Compound & Symmetry & Functional & Result \\
\hline
MgHgCd$_2$Se$_4$ & #121 & HSE06 with spin-orbit coupling & overall single-axis fraction of the VBM spin texture (HSE06) 50 %; CBM spin splitting (HSE06) 0.000 meV; linear spin-splitting coefficient at the conduction band minimum (HSE06) 0.02 eV Å; HSE06 Rashba fraction of the CBM spin texture 0.00 %; HSE06 VBM valley splitting 0.000 meV; HSE06+SOC band gap indirectness (E$_{dir}$ − E$_g$) 0.00 eV \\
Ag$_2$HgSnTeSe$_3$ & #1 & HSE06 with spin-orbit coupling & overall single-axis fraction of the VBM spin texture (HSE06) 96 %; CBM spin splitting (HSE06) 15 meV; linear spin-splitting coefficient at the conduction band minimum (HSE06) 1.35 eV Å; HSE06 Rashba fraction of the CBM spin texture 94 %; single-axis share of the spin texture at the conduction band minimum in HSE06 74 %; overall proportion of CBM spin polarization along one axis from HSE06 73 % \\
Cu2ZnSiTeSe3 & P1 & HSE06 with spin-orbit coupling & overall single-axis fraction of the VBM spin texture (HSE06) 94 %; CBM spin splitting (HSE06) 0.000 meV; linear spin-splitting coefficient at the conduction band minimum (HSE06) 0.20 eV Å; HSE06 Rashba fraction of the CBM spin texture 97 %; single-axis share of the spin texture at the conduction band minimum in HSE06 56 %; overall proportion of CBM spin polarization along one axis from HSE06 56 % \\